gaseous PtCl2(tmeda)⁺, doublet, cation of: dichloro(tetramethylethylenediamine)platinum / ωB97X-D3(BJ) / ZPE: 6.352 eV
gaseous Co(CO)(NO)(NMe3)⁺, doublet, cation of: carbonyl(nitrosyl)(trimethylamine)cobalt / ωB97X-D3(BJ) / ZPE: 3.757 eV
gaseous MoCl5(thf), name: pentachloro(tetrahydrofuran)molybdenum / ωB97X-D3(BJ) / ZPE: 3.468 eV
gaseous LaCl3(CO)⁻, doublet, anion of: carbonyltrichlorolanthanum / ωB97X-D3(BJ) / ZPE: 0.235 eV / highest harmonic vibrational frequency: 1924 cm-1